AgHS (space group Aem2), sheet, 2 layers by HISS => calculated E$_g$ 2.92 eV